First-principles data

[r2SCAN+rVV10] coincidence interface of Cu(111) with two sheets of 2H-MoS2, 19:12 heterointerface supercell, azimuthal angle 6.6°, misfit strain of -0.2% and -0.2% accommodated in MoS₂ (remark: an idealized interface): lowest formation energy of an interfacial Cu vacancy (against bulk Cu) = 0.37 eV, lowest formation energy of an interfacial Cu interstitial (against bulk Cu) = 1.56 eV
[DFT (r2SCAN)] coincidence interface of Cu(111) with Ti(0001), 4:3 interface supercell, azimuthal rotation 30°, misfit strain of -0.6% and -0.6% taken up by Ti (remark: an idealized interface): lowest formation energy of an interfacial Cu vacancy (against bulk Cu) = 0.73 eV, lowest formation energy of an interfacial Cu interstitial (against bulk Cu) = 1.30 eV